| Crystal | Symmetry | Case | Theory | Remark | Result |
|---|---|---|---|---|---|
| KHBr2 | P6_3/mmc | (11-20) facet, 7.7 Å thick film | HSEsol | - | calculated minimum direct band gap 5.500 eV |
| AgCu2SbSe4 | I-42m | antimony-site bismuth (BiSb), 1 out of 4 | BEEF-vdW | - | density of states N(E) averaged over approximately E_F ± 0.4 eV 0.382 states/eV per atom |
| C14 Be2W | - | neutral beryllium-site vacancy (VBe) (site 2 of 2), 36 atoms per supercell | DFT (r2SCAN) | - | density of states N(E) averaged over approximately E_F ± 0.4 eV 0.253 states/eV per atom |
| FeNiAl2 | P4/mmm | Au substituting for Ni, 1 in 8 | vdW-DF-cx | doubtful: it includes the strain energy of another functional's geometry | energy of substitution 0.87 eV |
| Mg3Bi2 | R-3c | (0001) facet, 8.6 Å thick film | DFT (r2SCAN) | - | VBM depth below vacuum 4.40 eV |
| CoPt3 | Pm-3m | platinum-site bismuth (BiPt), 1 out of 24 | DFT (r2SCAN) | - | density of states N(E) averaged over approximately E_F ± 0.4 eV 0.750 states/eV per atom; spin polarisation of the electronic states near the Fermi level -23.19 %; net spin magnetic moment per cell 22.89 μB; maximum spin magnetic moment on a single atom 2.233 μB |
| TlCuBiCl6 | C2 | (100) facet, 10.4 Å thick film | DFT (r2SCAN) | - | CBM depth below vacuum 6.35 eV |
| Nb4VIr5 | P4/mmm | (110) facet, 4.0 Å thick film | r2SCAN+SOC | - | work function Φ 4.43 eV |
| K2MgZrSe4 | P2/m | - | DFT (LDA) | doubtful: it includes the strain energy of another functional's geometry | enthalpy of formation -1.35 eV/atom |
| Y2Ni3TiGe4 | P-4m2 | nickel-site palladium (PdNi) (8-fold site), 1 out of 12 | DFT (LDA) | - | density of states N(E) averaged over approximately E_F ± 0.4 eV 0.527 states/eV per atom |
| ZrSn4S2Se8 | Cm | nanosheet, 2-layer slab | rVV10 | - | VBM depth below vacuum 5.99 eV |
| YSeF | P4/nmm | - | SevenNet-0 (machine-learned potential) | without LO-TO splitting | highest Γ-point phonon frequency 294 cm-1 |